Cu2RbKCl3Br3 (space group Cm); PET-OMat-S (machine-learned potential); formation energy from the elements -1.12 eV/atom